Computed values

monoclinic MnTiV4O12 (manganese titanium vanadium oxide) (C2)
functional: r2SCAN+U
m_h* along b: 3.7 m₀
m_h* (∥ a): 4.7 m₀

orthorhombic Cs-Li-In-Bi compound Cs2LiInBi2 (Ibam)
functional: r2SCAN shifted to the HSE06 gap+SOC
long-wavelength refractive index: 3.35
high-frequency dielectric constant ε_∞: 11.2
refractive index at a wavelength of 589 nm: 3.04
long-wavelength birefringence: 0.599
optical anisotropy Δn (589 nm): 0.204
direct absorption onset at α = 1 μm⁻¹: 0.53 eV

monoclinic Er2WO6 (erbium tungsten oxide) (P2/c)
functional: DFT (r2SCAN)
density of states effective mass for electrons: 8.2 m₀
electron effective density of states (Nc) at 300 K: 5.9e+20 per cm³
gap to the next-higher conduction band: 0.00 eV
effective mass of a hole (m*_h): 5.1 m₀
m_dh*: 9.1 m₀
effective density of states in the valence band at 300 K: 6.9e+20 per cm³

Mn3CuAl4 (Pmmm)
functional: DFT (r2SCAN)
calculated band gap E_g: 0.00 eV